Computed values

crystal; symmetry; case; theory; density of states N(E) averaged over approximately EF ± 0.2 eV [states/eV per atom]
V-Mo compound VMo3; Fm-3m; (110) slab, 4.4 Å slab; HISS; 0.902
Y-Zn-Ga compound YZn2Ga; P63/mmc; (10-10) slab, 3.7 Å slab; r2SCAN+D3(BJ)-ATM; 0.860
AgSn4Sb5 (silver tin antimonide); I4/mmm; -; DFT (PBEsol); 0.527
HfZr2N (hafnium zirconium nitride); Cmc21; (100) slab, 8.0 Å slab; rev-vdW-DF2; 0.900
Mg-Y compound MgY2; Cmcm; (001) slab, 5.4 Å slab; hybrid DFT (HSE06); 0.949
CaYRhGa; Amm2; (010) surface, 8.1 Å film; HSE12s; 0.535
Pt-Ag-Cu compound Pt4AgCu5; P4/mmm; (101) slab, 5.4 Å slab; optPBE-vdW; 0.859
MgCu4P2 (magnesium copper phosphide); P42/mnm; (001) slab, 7.4 Å slab; DFT (PBEsol); 0.360